Task: estimate the HSE06+D3 result for rhombohedral TiF3 (R-3c).
Answer: theoretical band gap 2.68 eV